formula	theory	remark	result
melt-quenched amorphous Ge32Si33Te35 (at.%)	r2SCAN+rVV10	a learned potential made the glass	ρ 4.617 g cm⁻³; modulus of elasticity 46.4 GPa; mean coordination 3.29; mean nearest-neighbour bond distance 2.510 Å; energy of formation 0.101 eV atom⁻¹
amorphous As35Ag10Se55	r2SCAN+rVV10	a learned potential made the glass	ρ 5.000 g cm⁻³; modulus of elasticity 21.0 GPa; mean coordination 2.89; mean nearest-neighbour bond distance 2.515 Å; energy of formation -0.0272 eV atom⁻¹
melt-quenched amorphous Ge12Si19Sb22Se47 (at.%)	r2SCAN with HSE06's shift	a learned potential made the glass; this method failed a lab check: Tauc gap, between like materials	calculated band gap energy by the Tauc method 1.11 eV
amorphous Si29In14Te38Se19	r2SCAN+rVV10	a learned potential made the glass	ρ 4.450 g cm⁻³; modulus of elasticity 21.3 GPa; mean coordination 2.77; mean nearest-neighbour bond distance 2.541 Å; energy of formation -0.176 eV atom⁻¹
melt-quenched amorphous (HfO2)0.414(SiO2)0.402(Ta2O5)0.183	DFT (r2SCAN)	a learned potential made the glass	εs 10.5
melt-quenched amorphous Ge36Se50S14 (at.%)	r2SCAN with HSE06's shift	a learned potential made the glass	refractive index at 1550 nm 2.421
amorphous La64Si28Zr8 oxide	DFT (r2SCAN)	a learned potential made the glass	εs 20.0
melt-quenched amorphous (Al2O3)0.528(MgO)0.4(Y2O3)0.072	r2SCAN with HSE06's shift	a learned potential made the glass	calculated band gap energy by the Tauc method 5.32 eV; refractive index at 633 nm 1.702
melt-quenched amorphous (Ta2O5)0.818(PbO)0.182	r2SCAN with HSE06's shift	a learned potential made the glass	calculated band gap energy by the Tauc method 4.49 eV; refractive index at 633 nm 2.096
HfAlYOxNy glass (Hf:Al:Y = 54:32:14, O:N = 78:22)	r2SCAN+rVV10	a learned potential made the glass	ρ 7.372 g cm⁻³; modulus of elasticity 150 GPa; avg. CN of cations 5.62; mean nearest-neighbour bond distance 2.085 Å; energy of formation -3.12 eV atom⁻¹
melt-quenched amorphous Ge25Si25Te50 (at.%)	r2SCAN with HSE06's shift	a learned potential made the glass	refractive index at 1550 nm 3.825
amorphous Al48Hf28Si24 oxide	DFT (r2SCAN)	a learned potential made the glass	εs 8.98